## VRuO4 in P21/c, (010) surface, 4.7 Å film
PBE results
remark: doubtful: it includes the strain energy of another functional's geometry
γ_surf: 0.84 J/m²

## YNbO4 in P2/c, neutral Y interstitial, 24-atom cell
PBE results
total spin moment ms of the cell: 1 μB
maximum site-projected spin moment: 0.346 μB